When CdCuS2 (#115) (P = 4 GPa) is calculated with PBE, the unit-cell parameter a is 3.901 Å, the c is 5.376 Å, the crystal density is 4.872 g/cc, the average distance from each atom to its closest neighbor is 2.318 Å, the minimum first-shell distance around Cu is 2.261 Å and the longest Cu–X distance (X = first-shell neighbor) is 2.261 Å.
When Co2FeCrN4 (#8) ((001)-plane biaxial strain: -0.5%) is calculated with r2SCAN, the unit-cell parameter a is 9.877 Å, the cell length b is 2.987 Å, the c is 5.236 Å, the crystal density is 6.145 g/cc, the average distance from each atom to its closest neighbor is 1.799 Å and the minimum first-shell distance around N is 1.757 Å.